With r2SCAN meta-GGA, we obtain for Sc3Cu4Ge2 in P-62m an average Bader charge of Sc of 1.57 e, an average Bader charge of Cu of -0.48 e and an average Bader charge of Ge of -1.39 e.